DFT results

According to ωB97M-V/SMD//B3LYP-D4, the third transition state in the aqueous cleavage of the Si-Si bond of SiF-Si under the dimer of a nine-atom cage cut from Si(100) and capped with H (a cluster model of silicon) by OH⁻ (3 further explicit waters, etchant at 1 mol/L, associative path; at this point: H transfer) has an intrinsic atomic orbital charge on the central Si of 1.16 e and an intrinsic atomic orbital charge on the leaving Si of -0.14 e.
According to ωB97M-V/SMD//B3LYP-D4, the second intermediate in the aqueous cleavage of the Si-Si bond of SiH2(OH)-Si(OH)3 (a cluster model of silicon) by HF (3 further explicit waters, etchant at 1 mol/L, associative path; at this point: with the bond broken and a new group on the center) has an intrinsic atomic orbital charge on the central Si of 1.42 e, an intrinsic atomic orbital charge on the leaving Si of 1.00 e and a Si-F Wiberg bond order (new bond) of 0.59.
According to ωB97M-V/SMD//B3LYP-D4, the second intermediate in the aqueous cleavage of the Si-Ge bond of Si(OSiH3)(GeH3)2-GeH3 (a cluster model of SiGe under its native oxide) by F⁻ (3 further explicit waters, etchant at 1 mol/L, associative path; at this point: with the bond broken and a new group on the center) has an intrinsic atomic orbital charge on the central Si of 1.17 e, an intrinsic atomic orbital charge on the leaving Ge of -0.37 e and a Si-F Wiberg bond order (new bond) of 0.59.
At the ωB97M-V/SMD//B3LYP-D4 level, the second intermediate in the aqueous cleavage of the Si-Sb bond of SiH2(OH)-SbH2 (a cluster model of antimony-doped silicon) by HF2⁻ (3 further explicit waters, etchant at 1 mol/L, associative path; at this point: with the bond broken and a new group on the center) shows an intrinsic atomic orbital charge on the central Si of 1.44 e, an intrinsic atomic orbital charge on the leaving Sb of -0.55 e and a Si-F Wiberg bond order (new bond) of 0.60.
According to ωB97M-V/SMD//B3LYP-D4, the second TS of hydrolytic Si–Sn bond scission by H2O in aqueous SiH$_{3}$-SnH$_{3}$ (a molecular model of SiGeSn) (3 further explicit waters, in pure water, direct path with no adduct; at this point: 2 H transfers) has an intrinsic atomic orbital charge on the central Si of 1.03 e and an intrinsic atomic orbital charge on the leaving Sn of 0.12 e.
According to ωB97M-V/SMD//B3LYP-D4, the third transition state in the aqueous cleavage of the Si-Si bond of SiH2(OH)-Si(GeH3)3 (a cluster model of SiGe) by HF (3 further explicit waters, etchant at 1 mol/L, associative path; at this point: 2 H transfers) has an intrinsic atomic orbital charge on the central Si of 1.42 e and an intrinsic atomic orbital charge on the leaving Si of -0.24 e.
According to ωB97M-V/SMD//B3LYP-D4, the second intermediate in the aqueous cleavage of the Si-Si bond of SiH2(OH)-SiH2PH2 (a cluster model of phosphorus-doped silicon) by F⁻ (3 further explicit waters, etchant at 1 mol/L, associative path; at this point: with the bond broken and a new group on the center) has an intrinsic atomic orbital charge on the central Si of 1.42 e, an intrinsic atomic orbital charge on the leaving Si of -0.15 e and a Si-F Wiberg bond order (new bond) of 0.58.
According to ωB97M-V/SMD//B3LYP-D4, the third intermediate in the aqueous cleavage of the Si-Ge bond of SiF3-GeH3 (a cluster model of SiGe) by HF2⁻ (3 further explicit waters, etchant at 1 mol/L, associative path; at this point: with the bond broken and a new group on the center) has an intrinsic atomic orbital charge on the central Si of 2.10 e and an intrinsic atomic orbital charge on the leaving Ge of -0.31 e.
At the ωB97M-V/SMD//B3LYP-D4 level, the third transition state in the aqueous cleavage of the Si-H bond of Si(GeH3)2(SiH3)-H (a cluster model of SiGe) by OH⁻ (3 further explicit waters, etchant at 1 mol/L, associative path; at this point: H transfer) shows an intrinsic atomic orbital charge on the central Si of 0.60 e and an intrinsic atomic orbital charge on the leaving H of -0.45 e.
At the ωB97M-V/SMD//B3LYP-D4 level, the third transition state in the aqueous cleavage of the Si-Ge bond of Si(GeH3)(OH)2-GeH3 (a cluster model of SiGe) by water (helped by NH3) (3 further explicit waters, etchant at 1 mol/L, associative path; at this point: H transfer) shows an intrinsic atomic orbital charge on the central Si of 1.53 e and an intrinsic atomic orbital charge on the leaving Ge of -0.14 e.
At the ωB97M-V/SMD//B3LYP-D4 level, the third transition state in the aqueous cleavage of the Si-Ge bond of Si(SiH3)2(OH)-GeH3 (a cluster model of SiGe) by F⁻ (3 further explicit waters, etchant at 1 mol/L, associative path; at this point: H transfer) shows an intrinsic atomic orbital charge on the central Si of 1.10 e and an intrinsic atomic orbital charge on the leaving Ge of -0.13 e.
At the ωB97M-V/SMD//B3LYP-D4 level, the fourth transition state in the aqueous cleavage of the Si-Sn bond of Si(OH)3-SnH3 (a cluster model of SiGeSn) by water (3 further explicit waters, in pure water, associative path; at this point: Si-O breaks and H transfer) shows an intrinsic atomic orbital charge on the central Si of 1.92 e and an intrinsic atomic orbital charge on the leaving Sn of -0.04 e.